Simulation summary

1. H2O on Si-CH3-terminated α-cristobalite SiO2(101) (4.9 Si-CH3 per nm²), coverage 0.61 per nm², intact: r2SCAN+rVV10 shortest hydrogen bond (O-H···O, from the adsorbate's H to the acceptor) 2.15 Å, largest change in O-H bond length on adsorption 0.006 Å